Calculated properties

gas-phase dissociative electron attachment e⁻ + Zr(NMe2)2 → Zr(NMe2) + NMe2⁻ | r²SCAN-D4//ωB97X-D3(BJ) (remark: not checked against measurements; a ground state's spin is unsure) | Eth (thermochemical, 0 K): 3.43 eV
HCl-adsorbed a-Al2O3 (7.2 HCl/nm², initially bare surface), 1.11 nm² surface cell | RPBE//r²SCAN+rVV10 (remark: a rebuilt layer, which a real surface needn't reach; one patch of a glass that a learned potential made) | E_vac(modified) − E_vac(unmodified), each relative to the potential deep in the slab: 2.03 eV
clean C54-TiSi2(001) slab, surface Si atom (bonded to 2 Si and 4 Ti, and to Ga of the adsorbate; 0.1 Å below the adsorbate-free surface's top heavy atom) beside intact adsorbed GaMe3, adsorbate coverage of 0.64 per nm² | r²SCAN ΔSCF on r²SCAN+rVV10 geometries (remark: its lab check passed, but had no case like this; the thin slab distorts; the surface is metastable, as it has a lower form; at best metastable, as a reacted form is lower) | Fermi-referenced Si 2p3/2 XPS binding energy calibrated to a single measured peak: 98.94 eV | Si 2p3/2 BE shift from the substrate signal: -0.04 eV | initial-state component of the Si 2p3/2 binding energy shift with respect to the substrate line: 0.04 eV | relaxation contribution to the Si 2p3/2 chemical shift with respect to the substrate peak: -0.08 eV
one Zr atom filling a monovacancy 4.2 Å beneath the Ru(0001) surface | rev-vdW-DF2 | perpendicular height of zirconium measured from the outermost atoms of the clean surface: -4.17 angstrom | off-site relaxation distance of zirconium: 0.02 angstrom | shortest Zr–Ru distance: 2.72 angstrom | Bader effective charge of Zr: 1.40 e | largest host-lattice atomic displacement u_max: 0.11 angstrom
gas-phase reaction YCp3 + NH3 → YCp2(NH2) + CpH | CCSD(T)//PBE0-D3(BJ) (remark: not checked against measurements) | reaction enthalpy at 298 K: 86.0 kJ mol⁻¹
near-interface Ge_Si in a-SiO2/a-InGaZnO4 (model 2), d_int = 2.5 Å (in a-SiO2, from interface #1) | TASK (remark: one site in one model; shallow levels aren't counted) | charge state stable throughout the band gap of amorphous InGaZnO4: 0.00 e
In-Zn-O in the amorphous phase (In:Zn at. ratio 1:1), Zn atom (bonded to 4 O and 1 H; to 4 O without the defect; 1.93 Å from the defect) at an O vacancy holding one H (charge +1; as H on metal; the missing O was bonded to 1 In and 3 Zn; nearest metals Zn at 1.9 Å, In at 1.9 Å, Zn at 2.1 Å, Zn at 2.6 Å and Zn at 3.3 Å) | r²SCAN (remark: not checked against measurements; a learned potential made the glass; without the cell's charged background, about 0.2 eV higher per unit of positive charge; with the core hole its sign may differ) | initial-state Zn 1s core-level shift (CLS) from the mean Zn binding energy in the defect-free film: 0.57 eV | initial-state Zn 1s core-level shift (CLS) from the same atom's binding energy in the pristine structure: 0.68 eV
Cu2O(100) with 5.6 bridging OH/nm² (model of native copper oxide), reaction C4H9S* → C4H8 + SH* at a full inhibitor layer of butanethiol (bound by BuSH + OH* → C4H9S* + H2O; 5.6 per nm²), 1.43 nm² supercell | r²SCAN+rVV10 (remark: this method missed its lab check on layers' densities and losses) | activation energy barrier: 2.48 eV | reaction energy excluding product desorption: 1.03 eV | reaction energy to the separated products: 1.50 eV | desorption energy E_des of the gas-phase product: 0.47 eV
amorphous Si3N4 with 4.3 NH2 and 4.3 NH per nm², carrying the product of Ru(dmbd)(CO)3 → Ru(dmbd)(CO)2* + CO, reaction Ru(dmbd)(CO)2* + H2 → Ru(dmbd)(CO)(H2)* + CO (with the co-reactant's H-H bond parted), supercell area 1.16 nm², p_gas = 10 Pa | transition-state theory on ωB97M-V//r²SCAN+rVV10 (remark: not checked against measurements; its edge-sharing tetrahedra may be unusually reactive; one patch of a glass that a learned potential made; the ligand could probably leave far faster unaided; the slab has a lower form; with estimated vibrations) | log₁₀ of the net reaction rate per surface site (s⁻¹) at 150 °C, side reactions ignored: -19.8 | log₁₀ of the net reaction rate per surface site (s⁻¹) at 250 °C, side reactions ignored: -15.5 | log₁₀ of the net reaction rate per surface site (s⁻¹) at 350 °C, side reactions ignored: -12.6 | log₁₀ of the net reaction rate per surface site (s⁻¹) at 450 °C, side reactions ignored: -10.5
Mo(110) with one threefold-site O atom per two top-layer Mo atoms (2×1 periodicity), F atom (bonded to 3 Mo of the surface) of reacted SF6 (split into F3S (on O) and 3 × F (on Mo)), adsorbate coverage of 0.89 per nm² | r²SCAN ΔSCF on r²SCAN+rVV10 geometries (remark: its lab check passed, but had no case like this; other products may be lower) | Fermi-referenced F 1s XPS binding energy calibrated to a single measured peak: 684.52 eV
silicon-rich amorphous SiN:H containing 13 at.% hydrogen (modeled as Si52N56H16), reaction Si-N + H2O → Si-OH + H-N of one molecule with one Si-N bond, scission of a representative 1.71 Å bond, with 4 N around the attacked silicon and 3 Si around the leaving nitrogen, whose other bonds lie 105° and 117° from it | r²SCAN+rVV10 (remark: not checked against measurements; the glass is a bond-switching model) | energy of the pre-reaction complex relative to the gas-phase molecule and the bare glass: -0.51 eV
H atom transfer from adsorbed CH2CN to the Si-terminated CoSi2(111) surface, leaving CHCN* | harmonic transition-state theory on RPBE//rev-vdW-DF2 | log10 of the forward rate coefficient in s⁻¹ at 200 °C: 5.9 | log10 of the forward rate coefficient in s⁻¹ at 300 °C: 7.4 | log10 of the forward rate coefficient in s⁻¹ at 400 °C: 8.4 | 300 °C reverse rate constant per site at unit coverages, log10(k/s⁻¹): 7.6